Simulation summary

Q: What does r2SCAN+rVV10 give for an unsupported monoclinic θ-Al₂O₃(100) film (C2/m, 6 cation layers) (indexed on a 11.8 × 2.9 × 5.6 Å cell, 2×1 cell, with 1 H2O taken up on each face per 33 Å² cell) (remark: not checked against measurements)?
A: The energy relative to the bulk α (corundum, R-3c) phase and free H2O at 0 K is 179.0 meV per cation and the energy of the crystal that it was cut from relative to the bulk α (corundum, R-3c) phase is 76.9 meV per cation.

Task: estimate the PBE0-D3(BJ)//ωB97X-D3(BJ) result for the gas-phase ligand exchange SiH2Cl2 + AlI3 → SiHCl2I + AlHI2 (remark: not checked against measurements).
Answer: reaction enthalpy at 298 K 62.9 kJ/mol

Task: estimate the transition-state theory on r2SCAN+rVV10 result for the reaction Si2H6(g) → Si2H5* + H* (dissociative adsorption) at the two atoms of one dimer (bare Si and bare Si) on clean Si₀.₇₅Ge₀.₂₅(001)-(2×1) surface (2.41 nm² cell) (remark: this method missed its lab check on barriers; one random arrangement of the alloy).
Answer: log10 of the rate of crossing the barrier in s⁻¹ (from the gas at 1 Torr, per free site, 400 °C) 3.9, log10 of the rate of crossing the barrier in s⁻¹ (from the gas at 1 Torr, per free site, 600 °C) 3.3, log10 of the rate of crossing the barrier in s⁻¹ (from the gas at 1 Torr, per free site, 800 °C) 3.0, log10 of the rate of crossing the barrier in s⁻¹ (from the gas at 1 Torr, per free site, 1000 °C) 2.8, log10 of the rate constant of crossing the barrier in s⁻¹ (from the adsorbed state, 400 °C) 10.3 and log10 of the rate constant of crossing the barrier in s⁻¹ (from the adsorbed state, 600 °C) 10.6

Task: estimate the BEEF-vdW on rescaled rev-vdW-DF2 geometries result for substitutional F at the Sc site 4.9 Å below the Al/Sc-terminated Al₃Sc(111) surface (F relaxes off the site) (remark: the same calculation in rev-vdW-DF2 missed its lab check on pure metals).
Answer: substitution energy (F taken from gaseous HF minus ½ H2, Sc returned to solid Sc) 2.48 eV

Task: estimate the r2SCAN-D4//ωB97X-D3(BJ) result for the reactant complex of the gas-phase reaction Ru(cyclo[CHCHCHCHN])(EtCp) + Si(OH)(NH2)3 → Ru(OSi(NH2)3)(EtCp) + cyclo[CHCHCHCHNH] (singlet; second reactant: a molecular model of a silanol on nitride; surface modeled: silicon nitride) (remark: not checked against measurements).
Answer: enthalpy at 298 K relative to the separated reactants -45.0 kJ/mol

Task: estimate the r2SCAN result for a Ga atom (neighbours O at 1.84, 1.91 and 1.96 Å; H at 1.56 Å; nearest metal Zn at 3.02 Å; 1.56 Å from the defect) at interstitial H (charge -1; as H on metal; nearest metals Ga at 1.6 Å, Zn at 2.5 Å, Zn at 2.8 Å, Ga at 3.1 Å and Ga at 3.2 Å) in amorphous InGaZnO4 (cooled at 270 K/ps) (remark: not checked against measurements; a learned potential made the glass; usually not the lowest form at this charge; without the cell's charged background, about 0.2 eV higher per unit of positive charge; with the core hole its sign may differ).
Answer: initial-state Ga 1s binding-energy shift (relative to its element's mean in the defect-free film) -0.42 eV and initial-state Ga 1s binding-energy shift (relative to the same atom without the defect) -0.38 eV

Task: estimate the PBEsol on HSE06 geometries result for an O vacancy (charge 0; 2.5 Å into the amorphous InGa3Zn2O8 from the interface; nearest its centre are Zn at 1.6 Å, In at 1.6 Å and Ga at 2.1 Å) in a stack of bilayer of a-HfO₂ on top of a-InGa₃Zn₂O₈ (remark: atoms' shifts narrowly missed their lab check; one small model of the interface).
Answer: initial-state O 1s binding-energy shift caused by the defect (mean over 2 atoms 2.8 Å from the defect's centre, the higher in value of 2 sorts there) 0.28 eV, initial-state O 1s binding-energy shift caused by the defect (mean over 2 atoms 2.9 Å from the defect's centre) 0.18 eV, initial-state O 1s binding-energy shift caused by the defect (one atom 3.0 Å from the defect's centre, the lower in value of 2 sorts there) 0.04 eV, initial-state O 1s binding-energy shift caused by the defect (one atom 3.0 Å from the defect's centre, the higher in value of 2 sorts there) 0.20 eV, initial-state O 1s binding-energy shift caused by the defect (one atom 3.3 Å from the defect's centre) 0.13 eV and initial-state Zn 2p binding-energy shift caused by the defect (one atom 3.4 Å from the defect's centre, the lower in value of 2 sorts there) 0.06 eV

Q: What does r2SCAN with semicore states give for an In atom (bonded to 6 O at 2.03 to 2.49 Å) in amorphous multicomponent oxide with In, Ga and Zn cations in a mole ratio of 1:3:6 (defect-free, quenched sample 4) (remark: such values missed their lab check, which had only other elements; a learned potential made the glass; the sign means little, as η is near 1)?
A: The quadrupole coupling C_Q of ¹¹⁵In is -389 MHz.

Q: What does HSE06 on r2SCAN geometries give for InAs (F4̄3m) (in tension along [100], other stresses relaxed) (remark: the same calculation in r2SCAN missed its lab check; a rough estimate, from a coarse k-mesh)?
A: The ideal tensile strength (estimated at r2SCAN's peak strain) is 17.0 GPa.

Task: estimate the ωB97M-V//ωB97X-D3(BJ) result for the gas-phase dissociative electron attachment e⁻ + CaF2 → CaF + F⁻ (remark: not checked against measurements).
Answer: thermochemical threshold energy at 0 K 2.71 eV

Q: What does r2SCAN + T-matrix and Boltzmann transport give for a titanium dopant on a magnesium site in MgO (Fm3̄m) (charge +2, no free-carrier scattering, 1e20 defects/cm³) (remark: this method missed its lab check on dopants that give free carriers; the defect's scattering is probably a little low)?
A: The reduction of the lattice thermal conductivity at 300 K is 17 % and the added thermal resistivity at 300 K is 3.9 m K/kW.

Q: What does PBE0-D3(BJ)//ωB97X-D3(BJ) give for the gas-phase dissociative electron attachment e⁻ + SnHMe2 → SnMe2 + H⁻ (remark: not checked against measurements)?
A: The thermochemical threshold energy at 0 K is 1.36 eV.

Q: What does r2SCAN+rVV10 give for the reaction Ta(NtBu)(NMe2)3 → Ta(NtBu)(NMe2)2* + NMe2* (Ta(NtBu)(NMe2)3 = (tert-butylimido)tris(dimethylamido)tantalum) on clean Ru(0001) surface (1.01 nm² cell) (remark: not checked against measurements)?
A: The reaction energy (from the separated reactants to the adsorbed products) is -4.38 eV.

Task: estimate the LAK + defect scattering theory result for a palladium vacancy in PdSi (Pnma) (remark: not checked against measurements).
Answer: residual resistivity in the dilute limit (averaged over directions) 18.0 μΩ cm per at.%

Q: What does PBEsol give for a tellurium dopant on a silicon site neighboring a silicon vacancy in 4H-SiC (P6₃mc) (in the lowest form on its migration path) (remark: not checked against measurements)?
A: The relaxation volume (charge -2, Fermi level at the valence band top) is 3.8 Å³ and the relaxation volume (charge -2, Fermi level at the conduction band bottom) is 3.4 Å³.

Task: estimate the LAK ΔSCF on r2SCAN geometries result for an O atom (neighbours Ga at 1.84 Å (which has 4 O), Ga at 1.86 Å (4 O), Zn at 2.02 Å (4 O)) in amorphous Ga-Zn oxide (Ga:Zn = 1:1) (defect-free, quenched sample 2) (remark: not checked against measurements; a learned potential made the glass).
Answer: core-level O 1s binding-energy shift (relative to its element's mean in the defect-free film) 0.25 eV

Q: What does RPBE give for interstitial Si in IrSi (Pnma) (remark: the same calculation in r2SCAN missed its lab check on diffusion in compounds; the perfect crystal would probably distort at 0 K; the crystal distorts easily, so it may depend on the cell; may not be converged with the cell's size)?
A: The activation energy of diffusion, formation plus migration (along b, stoichiometric crystal at 300 °C) is 3.40 eV and the activation energy of diffusion, formation plus migration (along c, stoichiometric crystal at 300 °C) is 3.40 eV.

Q: What does r2SCAN+rVV10 give for HNMe2 adsorbed on amorphous HfO2 with 6.7 F per nm² (coverage 0.84 per nm², intact) (remark: one small patch, and a learned potential made the glass; the surface is metastable, as it has a lower form; a bond of the surface opens)?
A: The shortest bond from adsorbate N to surface Hf is 2.36 Å, the shortest hydrogen bond (N-H···F, from the adsorbate's H to the acceptor) is 2.08 Å, the largest change in C-N bond length on adsorption is 0.028 Å and the largest change in C-H bond length on adsorption is -0.010 Å.

Task: estimate the transition-state theory on rev-vdW-DF2//r2SCAN+rVV10 result for HfCl4 adsorbed on a full inhibitor layer of acetylacetone (enol) (bound by Hacac → C5H7O2* + ½ H2; 2.7 per nm²), less one molecule per cell, on clean W(110) surface (1.48 nm² cell) (remark: not checked against measurements; with estimated vibrations).
Answer: Arrhenius activation energy of molecular desorption (250 °C) 2.51 eV, log10 of the rate constant of molecular desorption in s⁻¹ (150 °C) -11.6, log10 of the rate constant of molecular desorption in s⁻¹ (250 °C) -5.9 and log10 of the rate constant of molecular desorption in s⁻¹ (350 °C) -2.0

Task: estimate the r2SCAN ΔSCF on r2SCAN+rVV10 geometries result for a C atom (bonded to 3 H and C) of intact adsorbed Si(nPr)(OMe)3 on clean Cu(111) surface (coverage 0.67 per nm²) (remark: not checked against measurements).
Answer: initial-state part of the C 1s shift (relative to C bonded to 3 H and C in gaseous Si(nPr)(OMe)3, after adding the adsorbate-free surface's work function) 0.94 eV

Task: estimate the PBEsol ΔSCF on r2SCAN geometries result for nitrogen at a substitutional site in diamond (C) (charge -1, atom: N with 3 C at 1.44 Å, part of the defect) (remark: such values missed their lab check).
Answer: core-level N 1s binding-energy shift (relative to N on C's site at charge +1) -4.92 eV

Q: What does rev-vdW-DF2 give for surface-bound SiHCl on silicon-terminated NbSi₂(101̄2)?
A: The shortest bond from adsorbate Si to surface Si is 2.55 Å, the shortest bond from adsorbate Si to surface Nb is 2.56 Å, the shortest bond from adsorbate H to surface Nb is 1.90 Å, the Si-H bond length within the adsorbate is 1.75 Å and the Si-Cl bond length within the adsorbate is 2.08 Å.

Q: What does r2SCAN with a full core hole give for an O atom (neighbours Zn at 2.02 Å (which has 4 O), Zn at 2.05 Å (4 O), Zn at 2.11 Å (4 O), In at 2.13 Å (5 O); 2.62 Å from the defect) at an O vacancy (charge 0; the missing O was bonded to 2 In, 1 Ga and 1 Zn; nearest metals In at 1.7 Å, Zn at 1.9 Å, In at 2.5 Å, Ga at 2.6 Å and Zn at 3.5 Å) in amorphous multicomponent oxide with In, Ga and Zn cations in a mole ratio of 4:2:3 (remark: such values missed their lab check; a learned potential made the glass; it may ionize in a larger cell)?
A: The shift of the onset of the O K-edge absorption (relative to the same atom without the defect) is -0.15 eV and the shift of the centroid of the O K-edge absorption (relative to the same atom without the defect) is -0.21 eV.

Task: estimate the rev-vdW-DF2//r2SCAN+rVV10 result for Cl₂ adsorbed on the chlorine-terminated Si₀.₅Ge₀.₅(100) surface with a (2×1) dimer reconstruction and a single Cl on each dimer atom (coverage 0.82 per nm², reacted: split into 2 × Cl (on Si), 1 Cl-Cl bond opened) (remark: not checked against measurements; one random arrangement of the alloy; other products may be lower).
Answer: reactive adsorption energy from the gas (negative if exothermic) -1.70 eV